Formula; Symmetry; System; Functional; Result
BeAl2C2 (beryllium aluminum carbide); No. 115; carriers: electrons; PBEsol, with the gap widened to HSE06's; "ε∞ (scissor-corrected to the HSE06 gap) 6.8; static permittivity εs (HSE06-corrected band gap) 15.3"
Cu2SiTe3; No. 9; temperature: 900, bands: hse06, carriers: holes, doping: 19; r2SCAN's bands fitted to HSE06's (with spin-orbit coupling); Eg used (HSE06+SOC) 0.83 eV